Computed values

We ran LAK ΔSCF on r2SCAN geometries on a Zn atom (with a share of the trapped electrons; neighbours O at 1.92, 2.09 and 2.11 Å; nearest metal Ga at 2.44 Å; 1.77 Å from the defect) at an O vacancy (charge 0; the missing O was bonded to 1 Ga and 2 Zn; nearest metals Ga at 1.4 Å, Zn at 1.8 Å, Zn at 1.9 Å, Ga at 2.9 Å and Ga at 3.0 Å) in a-InGaZnO4 model prepared by cooling at 3 K/ps (remark: not checked against measurements; a learned potential made the glass) and found that its Zn 2p XPS binding energy shift vs. the mean over Zn atoms in the defect-free film is 0.00 eV.